Simulation summary

1. PdAuSn4 in P4/mmm: r²SCAN worst-axis resistivity scaling figure of merit ρ0 × λ 11.7 ×10⁻¹⁶ Ω m²